First-principles data

With r²SCAN, we obtain for K3Cu2AgC6 (space group C2/m) a crystal density of 2.573 g/cc, a mean nearest-neighbour distance of 1.858 Å, a lattice constant a of 11.74 Å, a length of lattice vector b of 6.020 Å, a c-axis length of 7.847 Å and a conventional unit cell angle β of 99.02 °.
With r²SCAN, we obtain for tetragonal AgAlSc2 (space group P4/mmm) a crystal density of 4.731 g/cc, a mean nearest-neighbour distance of 2.947 Å, a lattice constant a of 3.330 Å, a c-axis length of 7.113 Å and a ⟨d⟩ from the Ag site to its 8 NNs of 2.943 Å.